1. LaAgAl4Ge2 in R-3m: DFT-r2SCAN mean interband ε2 from 800 to 2500 nm 18
2. La2W2Si2C in C2/m: DFT-r2SCAN mean interband ε2 from 800 to 2500 nm 26